First-principles data

1. Zr2CoSi3 in #194: DFT (r2SCAN) ρ_calc 6.241 g cm⁻³, mean NN distance 2.568 Å, lattice parameter along the a axis 5.081 Å, lattice parameter c 7.750 Å, mean distance between the cobalt site and the 6 closest atoms 2.427 Å
2. CdGa7 in Fm-3m: DFT (r2SCAN) ρ_calc 6.750 g cm⁻³, mean NN distance 2.967 Å, lattice parameter along the a axis 8.391 Å, mean distance between the gallium site and the 12 closest atoms 2.967 Å
3. ScHf2Cr9 in #166: DFT (r2SCAN) ρ_calc 8.595 g cm⁻³, mean NN distance 2.501 Å, lattice parameter along the a axis 5.019 Å, lattice parameter c 23.11 Å, average first-shell bond length around the Cr site 2.445 Å
4. Li6PO5I in #216: hybrid DFT (HSE06) ρ_calc 3.132 g cm⁻³, mean NN distance 1.870 Å, lattice parameter along the a axis 8.400 Å, mean distance between the iodine site and the 12 closest atoms 2.974 Å
5. AgCu2In4 in #166: DFT (r2SCAN) ρ_calc 7.943 g cm⁻³, mean NN distance 2.674 Å, lattice parameter along the a axis 4.324 Å, lattice parameter c 26.90 Å, average first-shell bond length around the In site 2.773 Å
6. Ca8Li6AlCd in #65: DFT (r2SCAN) ρ_calc 1.737 g cm⁻³, mean NN distance 3.342 Å, lattice parameter along the a axis 7.889 Å, b-axis length 15.73 Å, lattice parameter c 7.729 Å, mean distance between the lithium site and the 8 closest atoms 3.410 Å
7. LiSeO4 in #2: DFT (PBEsol) ρ_calc 3.317 g cm⁻³, mean NN distance 1.668 Å, lattice parameter along the a axis 5.104 Å, b-axis length 5.649 Å, lattice parameter c 5.789 Å, mean distance between the lithium site and the 6 closest atoms 2.261 Å
8. CaAuAs in #189: DFT (r2SCAN) ρ_calc 8.176 g cm⁻³, mean NN distance 2.785 Å, lattice parameter along the a axis 7.188 Å, lattice parameter c 4.248 Å, d_min(Au–any atom) 2.686 Å
9. TiMoCo6 in #225: DFT (r2SCAN) ρ_calc 9.269 g cm⁻³, mean NN distance 2.507 Å, lattice parameter along the a axis 7.090 Å, mean distance between the molybdenum site and the 12 closest atoms 2.507 Å
10. AgAu3In4O8 in #44: DFT (r2SCAN) ρ_calc 9.007 g cm⁻³, mean NN distance 2.088 Å, lattice parameter along the a axis 3.316 Å, b-axis length 24.94 Å, lattice parameter c 5.735 Å, mean distance between the indium site and the 6 closest atoms 2.185 Å
11. Pb3ZnS2Te2 in #156: DFT (PBEsol) ρ_calc 6.064 g cm⁻³, mean NN distance 2.717 Å, lattice parameter along the a axis 4.341 Å, lattice parameter c 16.89 Å, mean distance between the lead site and the 4 closest atoms 2.945 Å
12. Mg2LiAlTe4 in #121: hybrid DFT (HSE06) ρ_calc 3.859 g cm⁻³, mean NN distance 2.687 Å, lattice parameter along the a axis 6.424 Å, lattice parameter c 12.36 Å, mean distance between the lithium site and the 4 closest atoms 2.789 Å